Simulation summary

Crystal  Symmetry  Theory  Remark  Result
tetragonal SrPd₄Ga₈  I4/mmm, No. 139  r2SCAN  -  Pd quadrupolar coupling constant CQ (absolute value) 60.8 MHz; Pd NQR frequency ν_NQR (highest line) 17.9 MHz
orthorhombic Sc₄BiSe₂  Cmcm, No. 63  r2SCAN  metallic, and in good metals electrons carry most of the heat  bulk/shear modulus ratio 2.31; longitudinal wave velocity 4.64 km s⁻¹; shear wave velocity 2.43 km s⁻¹; mean sound speed 2.72 km s⁻¹; TD 286 K; minimal lattice thermal conductivity (k_min) 0.66 W m-1 K-1